{"compound": "SrAg6P2", "space_group": "P4/mmm", "method": "DFT (r2SCAN)", "ρλ figure of merit along the worst transport axis [×10⁻¹⁶ Ω m²]": 23.2}
{"compound": "bismuth aluminum osmium oxide (BiAlOsO6)", "space_group": "No. 149", "method": "DFT (r2SCAN)", "net spin moment [μB/atom]": 0.00}